Computed values

Calculations on cristobalite-type PNO (space group I2_12_12_1) (ε_[100] = +0.8%, uniaxial) with r2SCAN meta-GGA yield a static relative permittivity of 6.0.